Within r2SCAN on r2SCAN+rVV10 geometries, a surface Rh atom (bonded to H and 9 Rh; 0.1 Å above the adsorbate-free surface's top heavy atom; one of 2 alike) beside the adsorbed product of the step C5H5* → C5H4* + H* (earlier: Cp is adsorbed alone) on clean Rh(111) surface (θ = 1.01 nm⁻²) (remark: the product may have lower forms) is found to have a Q$_{Bader}$ of Rh (ground state) of -0.02 e and a Bader charge on core-ionised Rh, counting the hole's positive charge of -0.14 e.

Within r2SCAN on r2SCAN+rVV10 geometries, a surface Zn atom (bonded to 3 O, and to F of the adsorbate; 1.4 Å below the adsorbate-free surface's top heavy atom) beside reacted ClF3 (split into ClF2 (on O and Zn) and F (on Zn)) on (0001) face of wurtzite-structure ZnO after hydroxylation, carrying 5.6 OH bridges per nm² (θ = 0.92 nm⁻²) (remark: the slab has an unscreened polarization field; other products may be lower) is found to have a Q$_{Bader}$ of Zn (ground state) of 1.30 e and a Bader charge on core-ionised Zn, counting the hole's positive charge of 1.88 e.

Within optB88-vdW//rev-vdW-DF2, SiH$_2$I$_2$(ads) → SiHI$_2$(ads) + H(ads) over O-precovered (12.3 per nm²) Ru/Si-terminated RuSi(110) of the CsCl type (0.97 nm² surface supercell) (remark: the same calculation in rev-vdW-DF2 missed its lab check on clean surfaces' barriers; the layer has a lower arrangement that the search missed; the surface itself rearranges; counts from the reactant's rearranged layer; the search may have missed a lower arrangement of the layer; may include a further rebuilding of the surface) is found to have a transition-state energy relative to the gas-phase reactant of 0.19 eV.

α-Ga$_2$O$_3$ (R-3c) doped with Mo on 1.56% of the Ga sites (6.5×10²⁰ cm⁻³) (periodically repeated neutral dopants, lattice constants fixed at the undoped r2SCAN values, no SOC) was studied in r2SCAN meta-GGA (remark: not checked against measurements; one dopant per cell can't show mixed charge states), where its free carriers per dopant in the host bands equals 0.00.

Ag on N's site in Nb4N3 (I4/mmm) (the lowest of the inequivalent sites, rich limits set by the pure elements or spontaneous vacancies, ignoring other compounds) was studied in PBEsol on r2SCAN geometries (remark: not checked against measurements), where its heat of solution of bulk silver at the Nb-rich limit equals 5.99 eV and its heat of solution of bulk silver at the N-rich limit equals 8.70 eV.

Within r2SCAN on HSE06 geometries, the Al$_{\mathrm{Ga}}$–Ca$_{\mathrm{Ga}}$ pair in β-Ga$_2$O$_3$ (#12) (charge +1, spin 1, on the Ga site with 6 O at a mean 2.00 Å and the Ga site with 6 O at a mean 2.00 Å, about C1 symmetry, nucleus: O with 2 Ga at 1.87 to 1.88 Å and 1 Al at 1.90 Å, 5.41 Å from the atom with the most spin) (remark: in a test radical the isotropic part was over 25% off the all-electron value) is found to have a ¹⁷O Fermi contact term of -10.4 MHz and a ¹⁷O dipolar hyperfine coupling T (A∥ = a$_{iso}$ + 2T) of -9.37 MHz.

The Be$_{\mathrm{Ga}}$ defect in Ga1 Sb1 (charge -1, atom: Sb with 1 Be at 2.48 Å and 3 Ga at 2.65 Å, 2.5 Å from the defect) was studied in HSE06 ΔSCF on r2SCAN geometries (remark: such values missed their lab check, which had only other elements; one k-point can split like atoms by about 0.3 eV), where its ΔBE(Sb 3d) vs. defect-free bulk equals -0.37 eV.

An ordered monolayer of the carboxylic acid C13H26O2 (R-COOH → RCOO* + H*, R = dodecyl, H* on a surface anion) on bare hexagonal La2O3(0001) was studied in rev-vdW-DF2 (remark: this kind of calculation missed its lab check; at one density or more, includes a rearrangement of the surface), where its packing density with the lowest energy per molecule among 2.99, 3.74 and 4.99 equals 3.74 molecules/nm².

Within r2SCAN meta-GGA, the Mn$_{\mathrm{B}}$ defect in cubic BAs (#216) (net spin moment: 3 μB for charge +1, 4 μB for charge 0) (remark: may be a broken-symmetry spin state) is found to have a mass-weighted displacement ΔQ between charge states +1 and 0 of 1.17 amu^½ Å and a maximum displacement of any atom between the q = +1 and q = 0 geometries of 0.05 Å.

the aqueous Si-O bond scission in Si(NH$_2$)$_3$-OSiH$_3$, a silicon oxynitride cluster, by 2 HF (3 additional explicit water molecules, 1 M preassociated etchant, associative pathway) was studied in ωB97M-V/SMD//B3LYP-D4 (remark: this method missed its lab check; the change with temperature is unreliable; probably overstates the barrier, as another protonated group would leave first), where its ΔG‡(80 °C, largest rise from reactants or any earlier minimum) equals 75.9 kJ/mol and its per-bond log10 TST rate (rate in s⁻¹) for 1 M preassociated etchant at T = 80 °C equals 1.6.

Hf on Si's site near Si on Co's site in Co1 Si2 (#225) was studied in DFT (PBEsol) (remark: not checked against measurements), where its formation energy relative to that of off-center Hf on Co's site equals -0.46 eV.

The Re$_{\mathrm{In}}$ defect in ordered In$_{0.25}$Al$_{0.75}$P (#215) (chemically ordered alloy) was studied in DD-RSH-CAM, where its shortest Re–P bond length, q = -1 equals 2.32 Å and its displacement of Re from the lattice site in charge state -1 equals 0.07 Å.

Within HISS, the Sn$_{\mathrm{Si}}$–Cl$_{\mathrm{i}}$ pair in Si (net spin moment: 0 μB for charge +1, 1 μB for charge 0) (remark: the pair isn't bound at some charges) is found to have a mass-weighted displacement ΔQ between charge states +1 and 0 of 4.36 amu^½ Å and a maximum displacement of any atom between the q = +1 and q = 0 geometries of 0.61 Å.

An unsupported nanowire of diameter 0.65 nm with its axis along [111], made of N1 Ta1 (#225) (Ta$_{12}$N$_{12}$ per period, 24 atoms in total) was studied in r2SCAN meta-GGA (remark: not checked against measurements; partly reconstructed from the ideal cut; magnetic here, unlike the bulk, perhaps spuriously), where its energy ΔE above the bulk crystalline phase (T = 0 K) equals 0.835 eV/atom and its excess energy normalized by the nominal surface area at 0 K equals 2.05 J/m².

Within r2SCAN-D4/SMD//B3LYP-D4, the Si–H bond-breaking reaction of silicon with HF in aqueous media (cluster model: SiH(SiH$_3$)$_2$–H) (1 M etchant, 4 more waters treated explicitly, associative channel) (remark: this method missed its lab check; the change with temperature is unreliable) is found to have a log10 of the pseudo-first-order Eyring rate constant per bond in s⁻¹ at 80 °C and 1 mol/L etchant of 0.2.

Within harmonic transition-state theory on r2SCAN+rVV10//rev-vdW-DF2, the reaction CHOH* → CH* + OH* on Al-terminated D023-ZrAl3(110) (remark: the same calculation in rev-vdW-DF2 missed its lab check on barriers) is found to have a log10(k$_1$/s⁻¹), forward step, T = 200 °C of 11.4, a log10(k$_1$/s⁻¹), forward step, T = 300 °C of 11.5, a log10(k$_1$/s⁻¹), forward step, T = 400 °C of 11.7 and a lg(k$_{rev}$/s⁻¹) at 300 °C, site-normalised, unit coverages of -10.8.

A random distribution of Sn on the Ta sublattice of Ta (#229) (defect-to-lattice-site ratio 3.0:100) was studied in DFT (PBEsol), where its RMS atomic displacement from lattice sites equals 0.05 Å and its maximum principal strain of any cell against the equal-volume ideal crystal, uncertainty up to 2 percentage points equals 0.2 %.

A Ga atom (bonded to 4 O; 3.37 Å from the defect) at interstitial H (charge -1; as H on metal; nearest metals Ga at 1.6 Å, In at 2.5 Å, In at 2.8 Å, In at 3.0 Å and Ga at 3.2 Å) in amorphous indium gallium oxide with an atomic In:Ga ratio of 2:1 was studied in r2SCAN meta-GGA (remark: such values missed their lab check; a learned potential made the glass; usually not the lowest form at this charge), where its C_Q(⁷¹Ga) equals 27.5 MHz and its quadrupole asymmetry parameter η equals 0.71.

Within r2SCAN+rVV10, a bilayer of BiTeBr (Br-Bi-Te from the bottom) on BiTeBr (Te-Bi-Br from the bottom) sliding from AbC AcB to AbC BaC stacking (sites lettered from the bottom, anions in capitals) (remark: this method missed its lab check) is found to have a shear domain wall width (Frenkel-Kontorova model) of 3.09 nm.

The reaction Cu* + Br* + NH3(g) → Cu vacancy + CuBr(NH3)(g) at a top Cu atom (originally bonded to 3 Br) on CuBr(110) (1.78 nm² cell) was studied in r2SCAN+rVV10 (remark: not checked against measurements; the whole slab distorted, so it may not be the real surface), where its overall reaction energy per removed atom equals 0.88 eV.

the reaction BH3* → BH2* + H* on Ir(111) precovered with 1.9 acac per nm² (1.61 nm² cell, acac: acetylacetonate) was studied in harmonic transition-state theory on optB88-vdW//rev-vdW-DF2 (remark: the same calculation in rev-vdW-DF2 missed its lab check on clean surfaces' barriers; any barrier to entering the layer is left out; the saddle is mainly another motion than the bond's breaking; further bonds break past the saddle), where its decadic logarithm of the reactive sticking coefficient at 300 °C in the absence of blocking by the layer equals 0.0.

Within r2SCAN-D4//ωB97X-D3(BJ), the gas-phase ion-pair formation e⁻ + P(NEtMe)2(OH) → P(NEtMe)(OH)⁻ + NEtMe⁺ (rearranged) + e⁻ (remark: not checked against measurements) is found to have a 0 K thermochemical limit for the reaction of 7.65 eV.

O2 Ti1(101) (#136) (rutile-type structure, 17.4 Å slab, relaxed in the 1×1 cell, cut between atomic planes 0.97 Å apart, with O outermost on both sides, on one of the slab's two faces, for the O atom 1.45 Å below the outermost atom) was studied in r2SCAN meta-GGA (remark: may depend on the slab's thickness), where its outward relaxation relative to the bulk-terminated position equals 0.03 Å, its in-plane displacement from the bulk position equals 0.02 Å, its Bader effective charge Q equals -1.21 e and its shortest oxygen-titanium distance equals 1.877 Å.

Mo_Zn-doped MgZnO$_2$ (Pmc2_1, 3.12% of Zn sites, 6.6×10^20 cm^-3) (ordered alloy, periodic array of neutral dopants, at the undoped r2SCAN lattice, site symmetry 1, no spin-orbit coupling) was studied in LAK on r2SCAN geometries (remark: not checked against measurements; another form is close in energy, and other methods may prefer it), where its scattering potential of the dopant for conduction electrons (product of cell volume and r.m.s. matrix element, wave vector change 0.56 Å⁻¹, 0.78 eV from the band edge) equals 72 eV Å³.